First-principles data

We ran r²SCAN on Li2TlAlSe4 (space group I-4) (-3% biaxial strain in the (001) plane) and found that its strain normal to the (001) plane is 3.527 %.

We ran rVV10 on Tl2ICl (space group Amm2) (-0.5% equibiaxial strain in (001)) and found that its strain normal to the (001) plane is 0.251 %.

When ScTiZr6Cu4 (space group I4mm) (+2.4% equibiaxial strain in (001)) is calculated with r²SCAN, the strain normal to the (001) plane is -2.732 %.

We ran r²SCAN on MgLa2Y (space group P4mm) (-1.6% equibiaxial strain in (001)) and found that its strain normal to the (001) plane is 2.547 %.

We ran r²SCAN on chalcopyrite-type zinc silicon phosphide (+0.5% equibiaxial strain in (001)) and found that its strain normal to the (001) plane is -0.454 %.

When zinc germanium phosphide (space group P-4m2) (+2% equibiaxial strain in (001)) is calculated with r²SCAN, the strain normal to the (001) plane is -1.742 %.

When HfZrSi2O8 (space group I-4) (+1.2% equibiaxial strain in (001)) is calculated with r²SCAN, the strain normal to the (001) plane is -1.066 %.

We ran r²SCAN on Sr4Ti3O10 (space group I4/mmm) (-0.5% equibiaxial strain in (001)) and found that its strain normal to the (001) plane is 0.333 %.